Q: What does r²SCAN+U give for ThMn7Ag8F48 in P1?
A: The theoretical electronic band gap is 0.77 eV.